Computed values

We ran DFT (r2SCAN) on Rb3Na2MgF9 [P-3m1] and found that its mean Bader charge on rubidium atoms is 0.91 e, its mean Bader charge on sodium atoms is 0.90 e, its mean Bader charge on magnesium atoms is 1.79 e and its mean Bader charge on fluorine atoms is -0.70 e.